Calculated properties

AsIn2P (P-4m2), +2% (001) biaxial strain | DFT-LDA | cell parameter a: 4.274 Å | unit cell dimension c: 11.55 Å | density: 5.279 g/cc | mean distance to the closest neighbouring atom: 2.573 Å | distance from arsenic to the closest atom in its first coordination shell: 2.608 Å | longest As–X distance (X = first-shell neighbor): 2.608 Å
K2NbO6Ta (P4/mmm) | DFT-LDA | cell parameter a: 3.953 Å | unit cell dimension c: 7.906 Å | density: 6.024 g/cc | mean distance to the closest neighbouring atom: 2.139 Å | distance from oxygen to the closest atom in its first coordination shell: 1.976 Å | longest O–X distance (X = first-shell neighbor): 1.977 Å
2H-AlAuO2 | GGA-PBEsol | density: 9.601 g/cc | mean distance to the closest neighbouring atom: 1.966 Å | cell parameter a: 2.898 Å | unit cell dimension c: 12.18 Å | mean bond length between the Au site and its 2 nearest neighbours: 2.097 Å
NbO5Ta (Pmn21), -1.5% (001) biaxial strain | HSE06@PBE | computed bandgap energy: 3.82 eV
O2Zr (P42/nmc), ε_biax = -3.6% in the (110) plane, all other strains zero | BLYP (remark: doubtful) | direction-averaged hole mass m_h (harmonic mean): 1.087 m₀
C2PdRb2 (P-3m1) | GGA-PBEsol (remark: doubtful) | direction-averaged hole mass m_h (harmonic mean): 0.666 m₀
SnGeBi4S8 (C2/m) | vdW-DF-C09 | direction-averaged hole mass m_h (harmonic mean): 0.166 m₀
Ba2BiNbO6 (Pmm2) | GGA-PBEsol (remark: doubtful) | direction-averaged hole mass m_h (harmonic mean): 1.019 m₀
Li8CoO6 (P63cm) | GGA-PBEsol | magnetization M: 0.33 μ_B/atom
LuO8Ta2Y (P2) | GGA-PBE | heat of formation: -3.39 eV atom⁻¹
NaBiS2 (R-3m), -1.6% biaxial strain in the (0001) plane | GGA-PBEsol | effective mass of electrons: 0.23 m₀
Au4Cr (I4/m) | GGA-PBEsol | computed bandgap energy: 0.00 eV